When a sheet of TiSSe (two layers, turned 180°, Se over S) is calculated with DFT-r2SCAN, the workfunction is 5.62 eV.